Calculations on a Zn atom (bonded to 5 O at 1.95 to 2.09 Å) in non-crystalline In–Ga–Zn oxide with [In]:[Ga]:[Zn] = 2:1:2 (non-defective cell, melt-quench realization 5) with DFT-r2SCAN (remark: such values missed their lab check; a learned potential made the glass) yield a C_Q(⁶⁷Zn) of -6.1 MHz and an asymmetry parameter of the nuclear quadrupole interaction of 0.43.

Calculations on a Zn atom (bonded to 4 O; 2.86 Å from the defect) at interstitial H (charge +1; as a hydroxyl; nearest metals Ga at 2.3 Å, Ga at 2.6 Å, In at 2.8 Å, Zn at 2.9 Å and In at 3.0 Å) in amorphous phase of InGaZnO4 (3 K/ps quench) with HSE06 on r2SCAN geometries (remark: such values missed their lab check; a learned potential made the glass; includes a lasting rearrangement of the glass) yield a C_Q(⁶⁷Zn) of 34.6 MHz.

With DFT-r2SCAN, we obtain for a Zn atom (bonded to 4 O; to 5 O without the defect; 2.03 Å from the defect) at an O vacancy (charge +2; the missing O was bonded to 1 In and 3 Zn; nearest metals Zn at 2.0 Å, Zn at 2.1 Å, Zn at 2.5 Å, In at 2.8 Å and In at 2.9 Å) in indium zinc oxide (amorphous, 1 In per 2 Zn) (remark: such values missed their lab check; a learned potential made the glass; includes a lasting rearrangement of the glass) a C_Q(⁶⁷Zn) of -17.7 MHz and an asymmetry parameter of the nuclear quadrupole interaction of 0.79.

Calculations on a Zn atom (neighbours O at 1.87, 1.95 and 2.12 Å; H at 1.71 Å; nearest metal In at 2.88 Å; 1.71 Å from the defect) at an O vacancy holding one H (charge +1; as H on metal; the missing O was bonded to 2 In and 2 Zn; nearest metals Zn at 1.9 Å, In at 2.1 Å, In at 2.2 Å, Zn at 2.3 Å and Zn at 3.0 Å) in indium zinc oxide (amorphous, 1 In per 1 Zn) with DFT-r2SCAN (remark: such values missed their lab check; a learned potential made the glass) yield a C_Q(⁶⁷Zn) of -26.3 MHz and an asymmetry parameter of the nuclear quadrupole interaction of 0.57.

Calculations on a Zn atom (bonded to 4 O; 2.82 Å from the defect) at interstitial H (charge -1; as a hydroxyl; nearest metals Zn at 2.3 Å, Zn at 2.3 Å, Zn at 2.5 Å, Zn at 2.6 Å and Zn at 2.8 Å) in non-crystalline In–Ga–Zn oxide with [In]:[Ga]:[Zn] = 2:1:3 with DFT-r2SCAN (remark: such values missed their lab check; a learned potential made the glass; metals trap two of the electrons, and in HSE06 such forms are almost never as stable as charge +1; includes a lasting rearrangement of the glass) yield a C_Q(⁶⁷Zn) of 23.4 MHz and an asymmetry parameter of the nuclear quadrupole interaction of 0.27.

With HSE06 on r2SCAN geometries, we obtain for a Zn atom (bonded to 4 O at 1.89 to 2.24 Å) in indium zinc oxide (amorphous, 1 In per 5 Zn) (non-defective cell, melt-quench realization 4) (remark: such values missed their lab check; a learned potential made the glass) a C_Q(⁶⁷Zn) of 32.2 MHz.

Calculations on a Zn atom (bonded to 4 O; 2.09 Å from the defect) at an O vacancy with one H 3.5 Å away (charge -1; as H on metal; the missing O was bonded to 2 Ga and 1 Zn; the metals nearest to the vacant site are Ga at 1.3 Å, Ga at 1.8 Å, Zn at 2.1 Å, Ga at 3.2 Å and Ga at 3.5 Å) in gallium zinc oxide (amorphous, 2 Ga per 1 Zn) with LAK on r2SCAN geometries (remark: such values missed their lab check; a learned potential made the glass; metals trap two of the electrons) yield a C_Q(⁶⁷Zn) of -18.1 MHz.

Calculations on a Zn atom (bonded to 5 O; 3.54 Å from the defect) at interstitial H (charge -1; as H on metal; nearest metals Zn at 1.6 Å, Zn at 1.7 Å, Zn at 2.3 Å, Zn at 2.5 Å and Ga at 2.9 Å) in gallium zinc oxide (amorphous, 1 Ga per 2 Zn) with HSE06 on r2SCAN geometries (remark: such values missed their lab check; a learned potential made the glass; usually not the lowest form at this charge) yield a C_Q(⁶⁷Zn) of -22.1 MHz.

Calculations on a Zn atom (bonded to 4 O at 1.94 to 2.14 Å) in indium zinc oxide (amorphous, 2 In per 1 Zn) (non-defective cell, melt-quench realization 5) with DFT-r2SCAN (remark: such values missed their lab check; a learned potential made the glass) yield a C_Q(⁶⁷Zn) of 31.9 MHz and an asymmetry parameter of the nuclear quadrupole interaction of 0.69.

Calculations on a Zn atom (bonded to 4 O; 3.92 Å from the defect) at an O vacancy holding two H (charge 0; as two H on metals; the missing O was bonded to 2 In, 1 Ga and 1 Zn; nearest metals Zn at 2.1 Å, Ga at 2.1 Å, In at 2.2 Å, In at 2.3 Å and In at 3.4 Å) in non-crystalline In–Ga–Zn oxide with [In]:[Ga]:[Zn] = 5:1:3 with DFT-r2SCAN (remark: such values missed their lab check; a learned potential made the glass) yield a C_Q(⁶⁷Zn) of 18.3 MHz and an asymmetry parameter of the nuclear quadrupole interaction of 0.48.

Calculations on a Zn atom (bonded to 4 O at 1.92 to 2.04 Å) in non-crystalline In–Ga–Zn oxide with [In]:[Ga]:[Zn] = 1:3:6 (non-defective cell, melt-quench realization 6) with HSE06 on r2SCAN geometries (remark: such values missed their lab check; a learned potential made the glass) yield a C_Q(⁶⁷Zn) of 27.9 MHz.

Calculations on a Zn atom (neighbours O at 1.88, 1.90 and 2.13 Å; H at 1.63 Å; nearest metal Zn at 2.78 Å; 1.63 Å from the defect) at an O vacancy holding one H (charge -1; as H on metal; the missing O was bonded to 1 In and 2 Zn; nearest metals Zn at 1.9 Å, Zn at 2.0 Å, In at 2.4 Å, In at 2.7 Å and Zn at 2.8 Å) in amorphous In-Ga-Zn oxide (In:Ga:Zn = 5:1:6) with HSE06 on r2SCAN geometries (remark: such values missed their lab check; a learned potential made the glass; metals trap two of the electrons, and in HSE06 such forms are almost never as stable as charge +1) yield a C_Q(⁶⁷Zn) of 29.5 MHz and an asymmetry parameter of the nuclear quadrupole interaction of 0.71.